Compound & Space group & Functional & V/N [Å^3/atom] \\
\hline
Cs3Ta(O2)4 & I-42m & r2SCAN+rVV10 & 18.4 \\
trigonal CsIrS2 & P-3m1 & PBE & 23.1 \\
LiNbTeO$_{6}$ & P3, #143 & vdW-DF-cx & 12.4 \\
Ba$_{2}$GaAlH$_{9}$F & R3, #146 & r2SCAN & 12.8 \\